DFT results

| Compound | Space group | Method | Result |
|---|---|---|---|
| tetragonal Ge<sub>2</sub>MoV<sub>5</sub> | P-4m2, No. 115 | r²SCAN | volume 14 Å³ per atom |
| tetragonal Cr<sub>3</sub>Ir<sub>5</sub> | I4/mmm, No. 139 | r²SCAN | energy of formation -0.3 eV per atom |